amorphous InGaZnO4 (cooled at 3 K/ps), O atom (bonded to 2 Ga and 1 Zn at 1.80 to 1.99 Å), defect-free, quenched sample 4; HSE06 on r²SCAN geometries (remark: such values missed their lab check; a learned potential made the glass); nuclear quadrupole coupling constant C_Q of ¹⁷O 5.30 MHz